Calculated properties

DD-PBE0 + transition-state theory with r2SCAN prefactors predicts that H_i in amorphous InGaZnO4 with a low mass density of 5.53 g/cm³ (168-atom sample no. 2) (remark: a learned potential made the glass; the activation energy is too high, to judge by measurements; the highest saddle's energy is only estimated) has a log D (base 10, D in cm²/s) for the +1 charge state at 100 °C of -19.5, a log D (base 10, D in cm²/s) for the +1 charge state at 200 °C of -15.5, a log D (base 10, D in cm²/s) for the +1 charge state at 300 °C of -13.0 and a log D (base 10, D in cm²/s) for the +1 charge state at 400 °C of -11.3.